- Sc4Au3Ge (space group R-3m): HSE DOS near E_F (about ±0.2 eV) 0.369 states/eV per atom
- W2MoGe2Si4 (space group I4mm, no. 107), (1 1 0) facet, 9.1 Å thick: r²SCAN DOS near E_F (about ±0.2 eV) 0.496 states/eV per atom
- CrCo3 (space group Pm-3m, no. 221), (1 1 1) facet, 6.0 Å thick: r²SCAN (remark: doubtful: the cells may be in different spin or electronic states, so their differences needn't come from the stated change) DOS near E_F (about ±0.2 eV) 1.191 states/eV per atom, electron spin polarization in an energy window around E_F -16.22 %, highest spin magnetic moment among all atomic sites 2.756 μB
- Ba3CaMg2 (space group P4/mmm, no. 123), (1 1 0) facet, 9.0 Å thick: r²SCAN DOS near E_F (about ±0.2 eV) 1.358 states/eV per atom
- HfMoN2 (space group Pnma, no. 62), (1 0 0) facet, 10.9 Å thick: BLYP DOS near E_F (about ±0.2 eV) 0.367 states/eV per atom
- HfZrMoIr (space group F-43m, no. 216), (1 1 0) facet, 6.9 Å thick: HSEsol+SOC DOS near E_F (about ±0.2 eV) 0.808 states/eV per atom
- Ta3V2C5 (space group I4/mmm, no. 139), (1 1 0) facet, 4.3 Å thick: GGA-PBEsol DOS near E_F (about ±0.2 eV) 0.468 states/eV per atom
- Sc2CoIn (space group P4/mmm, no. 123): N12 DOS near E_F (about ±0.2 eV) 0.516 states/eV per atom, Fermi-surface average of v_F 3.694 10⁵ m/s, electron spin polarization in an energy window around E_F 3.49 %, highest spin magnetic moment among all atomic sites 0.879 μB
- ZrAuAl2, film with its surfaces parallel to the (001) planes, slab thickness of about 13 Å, indexed in the ordered cell, Al atoms nearest the surface replaced with In: optB88-vdW DOS near E_F (about ±0.2 eV) 0.704 states/eV per atom
- FeCo4Pt, (10-10) film, about 10 Å thick, with Ni for the outermost Co: HSE DOS near E_F (about ±0.2 eV) 0.302 states/eV per atom, electron spin polarization in an energy window around E_F -21.90 %, highest spin magnetic moment among all atomic sites 3.399 μB
- Cu7Zn2 (space group P-62m, no. 189), (10-10) facet, 12.0 Å thick: GGA-PBEsol DOS near E_F (about ±0.2 eV) 0.361 states/eV per atom
- YFeSi (space group P4/nmm, no. 129), (1 0 0) facet, 12.0 Å thick: rev-vdW-DF2 DOS near E_F (about ±0.2 eV) 0.922 states/eV per atom, electron spin polarization in an energy window around E_F -32.01 %, highest spin magnetic moment among all atomic sites 1.340 μB
- Ti2Nb2CN3 (space group P4/mmm, no. 123), (1 1 0) facet, 6.5 Å thick: GGA-PBEsol (remark: doubtful) DOS near E_F (about ±0.2 eV) 0.475 states/eV per atom
- BaLaBi (space group I4/mmm, no. 139), (1 0 0) facet, 4.9 Å thick: r²SCAN DOS near E_F (about ±0.2 eV) 1.987 states/eV per atom
- Th2Al2C3 (space group Pnnm), (010) surface, 17.3 Å film: r²SCAN DOS near E_F (about ±0.2 eV) 0.186 states/eV per atom
- TaNi3 (space group P63/mmc), (0001) surface, 8.5 Å film: LDA (VWN) DOS near E_F (about ±0.2 eV) 0.671 states/eV per atom
- YSc2Ni3 (space group P4/mmm, no. 123), (1 1 0) facet, 6.8 Å thick: HSE (remark: doubtful) DOS near E_F (about ±0.2 eV) 0.593 states/eV per atom
- Ta2W (space group P-3m1, no. 164), (10-10) facet, 7.9 Å thick: r²SCAN DOS near E_F (about ±0.2 eV) 1.157 states/eV per atom
- NpAsTe (space group P4/nmm, no. 129), (1 0 0) facet, 10.1 Å thick: GGA-PBEsol DOS near E_F (about ±0.2 eV) 2.549 states/eV per atom, electron spin polarization in an energy window around E_F 94.37 %
- AgCuIn2Bi2 (space group F222), (110) surface, 4.8 Å film: HSEsol DOS near E_F (about ±0.2 eV) 0.203 states/eV per atom
- TaAlB (space group Cmcm, no. 63), (1 0 0) facet, 6.6 Å thick: HISS DOS near E_F (about ±0.2 eV) 0.424 states/eV per atom
- Pd2Ag7 (space group P-31m, no. 162), (0001) facet, 20.8 Å thick: r²SCAN DOS near E_F (about ±0.2 eV) 0.293 states/eV per atom
- SrNiCu2 (space group R-3m, no. 166), (10-10) facet, 4.7 Å thick: r²SCAN+rVV10 DOS near E_F (about ±0.2 eV) 0.491 states/eV per atom
- CoCu2 (space group P2/m), (001) surface, 12.3 Å film: r²SCAN DOS near E_F (about ±0.2 eV) 0.586 states/eV per atom, electron spin polarization in an energy window around E_F -49.87 %, highest spin magnetic moment among all atomic sites 1.982 μB